{"formula": "Sc6PtSe2", "sg": "P-62m, No. 189", "xc": "HISS", "density of states within about 0.4 eV of the Fermi level [states/eV per atom]": 0.681}
{"formula": "HfZr2N", "sg": "Immm, No. 71", "case": "neutral hafnium vacancy, 36-atom host supercell", "xc": "SG4", "density of states within about 0.4 eV of the Fermi level [states/eV per atom]": 0.673}